Computed values

| compound | space group | method | result |
|---|---|---|---|
| Mg₃N₆Te₂ | C2/m | hybrid DFT (HSE06) | bulk modulus calculated with the HSE06 hybrid functional 141 GPa; shear modulus calculated with the HSE06 hybrid functional 104 GPa; E (HSE06) 250 GPa |
| Cs₂MgGeTe₄ | Fddd | r²SCAN+rVV10 | crystallographic density Dx 4.34 g cm⁻³; energy relative to the most stable decomposition products 78 meV atom⁻¹; E_coh per atom 2.99 eV per atom |
| MgRhCd | Cmcm | DFT (LDA) | crystallographic density Dx 8.39 g cm⁻³; electronic DOS g(EF) 0.29 per eV per atom |
| HfIr | Cmcm | DFT (r2SCAN) | crystallographic density Dx 17.40 g cm⁻³; energy relative to the most stable decomposition products 58 meV atom⁻¹; E_coh per atom 7.78 eV per atom; electronic DOS g(EF) 0.50 per eV per atom |
| Ni9Pt | P4/nmm | DFT (r2SCAN) | mean atomic volume 11 Å³ per atom |
| Rh₃BO₆ | Pnma | DFT (r2SCAN) | E_f -1.3 eV per atom |
| Rb₂PdSi₅S₁₂ | P4/n | DFT (r2SCAN) | bulk elastic modulus 15 GPa |
| Rb₂BiSb | P2₁2₁2₁ | r²SCAN+rVV10 | mean atomic volume 44 Å³ per atom |
| Mg3V2O8 | Cmce | r²SCAN+U | G 71 GPa; elastic modulus 178 GPa |
| Cu₂FeS₃ | Pnma | DFT (r2SCAN) | maximum atomic magnetic moment μ_max 3.32 μ_B; saturation magnetization 0.00 T; spin polarization ratio at the Fermi energy (absolute value) 0.00 %; min(E_non-FM) − EFM -62 meV per magnetic atom |
| LuIn3O6 | Ia-3 | DFT (r2SCAN) | bulk elastic modulus 165 GPa |
| Ru₂O₅ | P4₂/mnm | hybrid DFT (HSE06) | calculated electronic band gap 1.4 eV |